Calculations on the Mo_{Sr} defect in SrSiO3 [No. 221] (1/7 substitution) with DD-r2SCANH (remark: doubtful) yield a theoretical largest energy gap near the Fermi level of 3.490 eV.
With LDA, we obtain for a 2D sheet of Sn2CdS3 [No. 44] (number of layers: 2) (remark: doubtful) a work function Φ of 4.2 eV.
Calculations on the V_{C}^0 defect in CuRbC2 [No. 131] (32-atom host supercell) with AM05 yield a total spin magnetic moment of the cell of 2 μ_B and a maximum local spin moment of 1.271 μ_B.
Calculations on Si substituting for Co in L12 TaCo3 [Pm-3m] (1 in 24) with HSE06 yield a density of electronic states g(E) within roughly 0.4 eV on either side of the Fermi level of 0.350 states/eV per atom.